{"formula": "4H-silicon carbide", "sg": "P6_3mc", "case": "substitutional W on the Si site, 4H polytype, charge 0, spin 1, on the quasi-cubic site of Si, about C3v symmetry, nucleus: Si with 4 C at 1.87 to 1.89 Å, 3.2 Å from the atom with the most spin, mean of 3 alike", "xc": "DD-PBE0 on HSE06 geometries", "remark": "the isotropic part lacks core polarization", "²⁹Si isotropic hf coupling (A_xx + A_yy + A_zz)/3 [MHz]": -30.8, "²⁹Si anisotropic HFCC A_aniso (A∥ = A_iso + 2A_aniso) [MHz]": -1.57}
{"formula": "silicon (Si)", "case": "Pt–N defect pair (Pt(Si)–N(Si)), charge 0, spin 1/2, about C1 symmetry, nucleus: Si with 4 Si at 2.35 to 2.37 Å, 5.96 Å from the atom with the most spin", "xc": "r²SCAN on HSE06 geometries", "remark": "this charge is never the stable one; the isotropic part lacks core polarization", "²⁹Si isotropic hf coupling (A_xx + A_yy + A_zz)/3 [MHz]": -27.6, "²⁹Si anisotropic HFCC A_aniso (A∥ = A_iso + 2A_aniso) [MHz]": -3.47}